DFT results

crystal; space group; method; formation energy [eV per atom]
PdTcCl6; P-1, no. 2; r2SCAN+rVV10; -0.9
Sr4CaPtCd2; Fmmm, no. 69; r²SCAN; -0.4